r2SCAN predicts that the zirconium tin selenide ZrSnSe4 (Cmmm) (pressurized to 1.5 GPa) has a density of states within about 0.2 eV of the Fermi energy of 0.138 states/eV per atom.
PBEsol predicts that Sc2AlGaSiO8 (Cm) (+1% isotropic strain within the (010) plane) has a longest Sc–neighbour distance in the first coordination sphere of 2.074 Å and an out-of-plane strain ε_⊥ for the (010) orientation of -0.519 %.
PBE+D4 gives GaBP2 (R3m) a polycrystalline transverse sound velocity of 4.697 km s⁻¹ and a θ_D from elastic constants of 617.3 K.
PBE predicts that HfCl3 (P63/mcm) (remark: doubtful: it includes the strain energy of another functional's geometry) has an E_form of -1.75 eV atom⁻¹. Experiment gives HfCl3 (phase not stated) a formation enthalpy of -195 kcal/mol (298 K).
r2SCAN predicts that the hafnium titanium nitride HfTi6N7 (I4/mmm) (+1% isotropic strain within the (001) plane) has an out-of-plane strain ε_⊥ for the (001) orientation of -0.453 %.
r2SCAN gives ScAlSi2O7 (C2) a bulk modulus of 182 GPa.
MS2 gives the strontium selenide SrSe (Fm-3m) (same cell size and shape as CaSe) (remark: without LO-TO splitting) an ω_max(Γ) of 183 1/cm. In the lab, unstrained SrSe (Fm-3m) shows a zone-centre TO phonon of 141 cm⁻¹.
rSCAN predicts that SnSi3C2Ge2 (Pmm2) (+1.6% isotropic strain within the (001) plane) has a density of states within about 0.2 eV of the Fermi energy of 0.211 states/eV per atom.